α-ZrP (Zr(HPO4)2·H2O): theory against experiment

### Density
| source | value | notes |
|---|---|---|
| r²SCAN+rVV10 | 2.92 g/cm³ | calculated |
| measured | 2.72 g/cm³ | α |

### Formation energy
| source | value | notes |
|---|---|---|
| r²SCAN+rVV10 | -2.216 eV/atom | calculated |
| measured | -3463.7 kJ/mol for Zr(HPO4)2(H2O), or -2.2437 eV/atom | formation enthalpy, 298 K |
| measured | -827.8 kcal/mol for Zr(HPO4)2(H2O), or -2.244 eV/atom | formation enthalpy, α, 298 K, fully crystalline, precipitated very slowly from HF, solution calorimetry |